Simulation summary

Compound, Space group, Case, Functional, Remark, Workfunction [eV]
cubic TiNiCuAl (1 1 0), F-43m, 6.2 Å film, r²SCAN, -, 4.4
rhombohedral RuNi2Cu2 (0001), R-3m, 10.2 Å film, HSE06, -, 4.3
monoclinic Hf3VS4Se4, Pm, "two-dimensional structure, 2 layers", rVV10, -, 5.8
tetragonal Zr6C2N (1 0 1), P42/mnm, 9.5 Å film, PBEsol, -, 3.2
monoclinic Nb2Te3 (0 1 0), P21/m, 8.9 Å film, HISS, -, 5.0
rhombohedral Fe4Ni (0001), R-3m, 10.0 Å film, SOGGA, -, 4.7
RuPt3, P4/mmm, "(110) surface, 3.9 Å film", r²SCAN, -, 5.7
tetragonal PtCu2Al (1 0 0), I-4m2, 5.6 Å film, r²SCAN, doubtful, 4.7